First-principles data

Within r²SCAN, a (001)-oriented ordered Ba0.75Sr0.25 surface in Cmcm (13.7 Å thin film) is found to have a computed bandgap energy of 0.0 eV.
a (001)-oriented VW5Mo6 surface in Immm (19.9 Å thin film) was studied in HISS, where its computed bandgap energy equals 0.0 eV.
Within HISS, a (10-11)-oriented BaCa2P2 surface in P-3m1 (14.5 Å thin film) is found to have a computed bandgap energy of 2.4 eV.
Within SCAN, a (001)-oriented PbTe2 surface in Pnnm (7.1 Å thin film) is found to have a computed bandgap energy of 0.0 eV.
a (100)-oriented FeIr2Rh surface in I4/mmm (7.6 Å thin film) was studied in HSE03, where its computed bandgap energy equals 0.0 eV.
Within PBEsol, the (010) surface of Bi4S5Se in C2/m (6.1 Å film) is found to have a computed bandgap energy of 0.7 eV.
The (101) surface of NiCuIn4 in P4/mmm (14.3 Å film) was studied in OFR2, where its computed bandgap energy equals 0.0 eV.
TiMoAl2 in Imm2 was studied in HSE06, where its computed bandgap energy equals 0.0 eV.